Calculated properties

* amino-functionalized (001) facet of monoclinic-phase HfO<sub>2</sub>, carrying 3.8 NH<sub>2</sub> bridges and 3.8 OH bridges per nm², surface Hf atom (bonded to 5 O, and to O of the adsorbate; 1.4 Å below the adsorbate-free surface's top heavy atom) beside reacted CoCp(CO)2 (turned into C7H7CoNO2 (with NH2 from the slab, on Hf)), areal coverage of 0.95 per square nanometer: r²SCAN ΔSCF on r²SCAN+rVV10 geometries (remark: its lab check passed, but had no case like this; the surface is metastable, as it has a lower form; other products may be lower; less sure, as electrons probably drifted into a level that the hole pulls down; less sure for a transition metal in a compound) hafnium 4f7/2 core-electron binding energy shift (ΔCEBE) from the same level in the substrate -0.05 eV, final-state contribution to the Hf 4f7/2 core-level shift relative to the substrate peak 0.10 eV